DFT results

Within r2SCAN+rVV10, the reaction AsH3(g) → AsH2* + H* (dissociative adsorption; AsH2 goes to the Si atom and H to the Sn atom) at the two atoms of one dimer (bare Si and bare Sn) on unpassivated, adsorbate-free Si(001) surface, 2×1 (2.36 nm² supercell) is found to have an interatomic distance of the newly created As-Si bond in the reaction product of 2.38 Å and an interatomic distance of the newly created H-Sn bond in the reaction product of 1.72 Å.

Within r2SCAN ΔSCF, a gallium–oxygen divacancy in InGaZnO4 (P2/m) (Ga and Zn ordered in rows, charge -1, on the O site with 2 Ga at 1.88 to 2.15 Å and 2 Zn at 1.97 Å, atom: Zn with 4 O at 1.92 to 2.12 Å, 2.2 Å from the defect) (remark: such values missed their lab check, which had only other elements) is found to have a binding-energy shift of the Zn 2p photoemission peak from its position in the defect-free material of 0.68 eV, an initial-state component of the zinc 2p XPS chemical shift, referenced to the defect-free host of 0.82 eV and a ΔEB(Zn 2p) due to final-state effects (vs. the pristine host) of -0.14 eV.

m-phase HfO2 (P21/c) containing calcium at 3.12% and niobium at 6.25% of all cations (fully relaxed Hf29Nb2CaO64 supercell, one special quasi-random structure) was studied in r2SCAN+rVV10, where its effective coordination number (ECN) of O equals 3.4 and its mean bond length around O equals 2.122 Å.

the reaction Al(acac)(CH3)* → Al(CH3)* + acac* on Ru(0001) (acac: acetylacetonate) was studied in rev-vdW-DF2, where its stretched Al-O bond length in the TS geometry (bond breaking) equals 2.87 Å, its rigid-slab imaginary frequency at the first-order saddle point, given as a positive number equals 54 cm⁻¹, its transition-state net Bader charge of the adsorbate equals 0.25 e and its ΔZPE‡ (forward) equals -0.09 eV.

Within RPBE on rescaled rev-vdW-DF2 geometries, inward migration of atomic nitrogen at the (110) surface of molybdenum (10.7 at./nm² of adsorbed N (6 per simulation cell), weakest-bound atom migrating from the shallower (≤ 2.15 Å) to the deeper (2.15–4.3 Å) subsurface region, most stable site in each, others as surface spectators) (remark: not checked against measurements) is found to have an overall barrier height excluding zero-point energy of 1.69 eV.

the ligand-exchange pathway from SiCl4 + SiH4 to SiHCl3 + SiH3Cl in the gas phase was studied in PW6B95-D3(BJ)//ωB97X-D3(BJ) (remark: not checked against measurements), where its H(products) − H(reactants) at 298 K equals 0.3 kJ/mol.

The reaction O-H* + SiH(NMe2)3 → O-SiH(NMe2)2* + HNMe2 (SiH(NMe2)3 = tris(dimethylamino)silane) on methylated amorphous SiO2 with 2.8 Si-CH3/nm² and 1.4 OH/nm² (model of SiOCH) (surface cell area 1.45 nm²) was studied in rev-vdW-DF2//r2SCAN+rVV10 (remark: not checked against measurements; one patch of a glass that a learned potential made; the gaseous product is hardly bound there; the slab may have a lower form), where its reaction energy before product desorption, relative to the separated reactants equals -0.56 eV.

An O atom (bonded to 1 In, 2 Ga and 1 Zn; 2.50 Å from the defect) at an O vacancy (charge +2; the missing O was bonded to 2 In, 1 Ga and 1 Zn; nearest metals Ga at 2.1 Å, In at 2.3 Å, Zn at 2.5 Å, In at 2.7 Å and Ga at 3.6 Å) in amorphous In-Ga-Zn oxide (In:Ga:Zn = 1:3:2) was studied in HSE06 on r2SCAN geometries (remark: such values missed their lab check; a learned potential made the glass; includes a lasting rearrangement of the glass; the sign means little, as η is near 1), where its NQCC C_Q for ¹⁷O equals 1.25 MHz.

Within ωB97M-V//ωB97X-D3(BJ), the gas-phase ion-pair formation e⁻ + Zr(NEtMe)4 → Zr(NEtMe)3⁺ (rearranged) + NEtMe⁻ + e⁻ (remark: not checked against measurements) is found to have a thermochemical onset at 0 K of 8.02 eV.

Within LAK + Boltzmann transport with a constant mean free path, Mo3Ni2N (P4132) (r2SCAN structure) (remark: the same calculation in r2SCAN missed its lab check; may not be converged) is found to have a normal Hall coefficient at 295 K (low field, negative for n-type conduction) of 2.45 ×10⁻¹⁰ m³/C.

The ligand transfer F* + Al(CH3)3 → CH3* + AlF(CH3)2, which hands CH3 to a top Al atom (originally bonded to 6 F) on α-AlF3(01-12) at its sixfold site (1.92 nm² cell) was studied in transition-state theory on HSE06-D3(BJ)//r2SCAN+rVV10 (remark: r2SCAN+rVV10 missed its lab check on barriers; a higher saddle may lie on the way; a lower path may exist; much of the barrier may be the way back from a partly reacted state; the products lie above the transition state; the saddle may be that of another motion), where its log10 of the gas-surface reaction rate per open site in s⁻¹ at 1 Torr and 350 °C, gas phase as the initial state equals -0.2, its log10 k (k in s⁻¹) at 150 °C, starting from the adsorbed state equals -5.9, its log10 k (k in s⁻¹) at 250 °C, starting from the adsorbed state equals -2.1 and its log10 k (k in s⁻¹) at 350 °C, starting from the adsorbed state equals 0.5.

gaseous Sn(OtBu)4 (name: tetrakis(tert-butoxo)tin) was studied in PBE0-D3(BJ)//ωB97X-D3(BJ) (remark: not checked against measurements), where its ionisation energy (vertical) equals 8.84 eV, its adiabatic IE with rearrangement upon ionization equals 8.08 eV, its adiabatic electron affinity equals 0.97 eV and its vertical detachment energy of the anion equals 2.40 eV.